| crystal | space group | case | functional | remark | result |
|---|---|---|---|---|---|
| TiSe2 | Pbcn, no. 60 | -2.4% biaxial strain in the (001) plane, other dimensions held | DFT-PBEsol | doubtful | density of states N(E) averaged over approximately E_F ± 0.4 eV 0.385 states/eV per atom |
| AuPdIn2 | Pm | - | SevenNet-0 (machine-learned potential) | doubtful | lowest zone-center optical phonon frequency (negative if imaginary) 31.52 cm⁻¹ |
| AgTlTe | P-6m2 | - | DFT-HSE06 | doubtful: it includes the strain energy of another functional's geometry | total energy with respect to the Pnma structure 17.28 meV per atom |
| BiSbAlS4Cl | Cm | on the lattice of BiSbAlS4Br | HSE06+D3(BJ) | - | lowest zone-center optical phonon frequency (negative if imaginary) 50.63 cm⁻¹ |